{"formula": "LaAlO3 glass", "case": "one N2 molecule", "xc": "rev-vdW-DF2 on r2SCAN+rVV10 geometries", "remark": "not checked against measurements; a learned potential made the glass; in some cells counted from a lower form of the glass", "solution energy at the lowest site (from the free gas, negative if bound, median over 5 cells) [eV]": 0.69}
{"formula": "amorphous GeSe", "case": "one H2 molecule", "xc": "rev-vdW-DF2 on r2SCAN+rVV10 geometries", "remark": "not checked against measurements; a learned potential made the glass", "solution energy at the lowest site (from the free gas, negative if bound, median over 5 cells) [eV]": -0.01}
{"formula": "boron-doped amorphous silica (4 B per 15 Si, Si30B8O72 supercell)", "case": "one HF molecule", "xc": "rev-vdW-DF2 on r2SCAN+rVV10 geometries", "remark": "not checked against measurements; the glass is a bond-switching model", "solution energy at the lowest site (from the free gas, negative if bound, median over 5 cells) [eV]": -0.48}